Calculated properties

According to PBEsol on HSE06 geometries, substitutional Hf on the Y site next to substitutional F on the O site in cubic Y2O3 (charge -1, spin 1/2, on the Y site with 6 O at a mean 2.28 Å, about C1 symmetry, nucleus: Y with 6 O at 2.23 to 2.36 Å, 3.76 Å from the atom with the most spin) (remark: hardly checked against measurements for such a metal; the orbital term is left out, and may be large; the isotropic part lacks core polarization) has an isotropic hyperfine constant a of yttrium-89 of -18.9 MHz and a ⁸⁹Y uniaxial hyperfine constant (A∥ − a_iso)/2 of -2.35 MHz.
At the r2SCAN+rVV10//rev-vdW-DF2 level, Mo(N(CH3)2)4 adsorbed on Si-terminated tetragonal MoSi2(112) (remark: the same calculation in rev-vdW-DF2 missed its lab check on binding energies; some starts fell apart, so it may be short-lived) shows a Gibbs adsorption energy within the harmonic approximation at 200 °C and 10 Pa of -1.43 eV, a Gibbs adsorption energy within the harmonic approximation at 300 °C and 10 Pa of -1.04 eV and a Gibbs adsorption energy within the harmonic approximation at 400 °C and 10 Pa of -0.65 eV.
According to rev-vdW-DF2, Ni(tmeda)Cl2* + B* -> Ni(tmeda)Cl* + BCl* on the (111) surface of nickel (tmeda: tetramethylethylenediamine) (remark: this method missed its lab check; the path may rise further; only an estimate, as no saddle converged) has an ETS − EIS, with the reactants adsorbed separately as the initial state of 0.06 eV.
According to r2SCAN, oxygen-doped GaSb (F-43m) with a dopant concentration of 5.5×10²⁰ atoms/cm³ (3.12% of the antimony replaced) (periodic supercell, dopant charge state q = 0, undoped r2SCAN+rVV10 cell parameters, site point group 3m) (remark: not checked against measurements; another form is close in energy, and other methods may prefer it) has a mean NN distance dNN of O of 2.368 Å, a shortest bond length around O of 2.008 Å, a longest O nearest-neighbor bond length of 3.448 Å, an off-site displacement of the oxygen atom of 0.55 Å, an average bond length of the replaced host atom before doping of 2.643 Å and a theoretical bandgap variation arising from impurity-induced lattice strain alone of 0.101 eV.
At the r2SCAN+rVV10 level, one H2O molecule in amorphous As2Se3 (at one cell's lowest site, centred 3.11 Å from the nearest atom of the undisturbed glass, closest contact H to Se 2.57 Å, at rest) (remark: a learned potential made the glass) shows a 7th highest harmonic frequency from the guest-only partial Hessian of 160 cm^-1, a 8th highest harmonic frequency from the guest-only partial Hessian of 120 cm^-1 and a 9th highest harmonic frequency from the guest-only partial Hessian of 60 cm^-1.
According to PBEsol on rescaled r2SCAN geometries, (110) cleavage through a layer of substitutional Al on Ni sites in Ni-Al compound NiAl (Pm-3m, #221) (2.16 Al/nm², i.e. 1 Al per 4 primitive in-plane cells, neutral cell, separation between atomic layers 2.02 Å apart, mixed Ni + Al termination on each side) (remark: not checked against measurements) has a change in relaxed ideal work of fracture per Al atom (energy at the new surface minus that in the bulk, negative if embrittling) of -1.29 eV, a relative change in relaxed work of separation with respect to the pure crystal of -12.3 % and a relaxed W_sep (total for the two surfaces) of 3.18 J/m2.
According to r2SCAN, a Ga atom (neighbours O at 1.94, 1.94, 2.00 and 2.09 Å; nearest metal Zn at 2.90 Å; 1.97 Å from the defect) with the most spin in its sphere at an O vacancy with two H 2.4 and 2.7 Å away (charge +1; as H2; the missing O was bonded to 1 In, 1 Ga and 1 Zn; the metals nearest to the vacant site are Ga at 2.0 Å, Zn at 2.0 Å, In at 2.9 Å, Ga at 3.1 Å and Ga at 3.2 Å) in amorphous indium gallium zinc oxide with an atomic ratio of In:Ga:Zn = 1:2:1 (remark: a learned potential made the glass; this form is never the stable one in HSE06) has a s-orbital spin population in the atom's PAW sphere of 0.106 electrons, a l = 1 projected spin population in the atom's PAW augmentation sphere of 0.108 electrons and a d component of the site-projected spin magnetisation (PAW sphere) of 0.007 electrons.
According to HSE06, substitutional Ni on the Ti site in rutile (TiO2) (charge -2, spin 1, about D2h symmetry, nucleus: Ti with 6 O at 1.87 to 2.01 Å, 2.9 Å from the atom with the most spin, mean of 2 alike) (remark: not checked against measurements) has a CQ(⁴⁷Ti) of 20.9 MHz and a η of 0.20.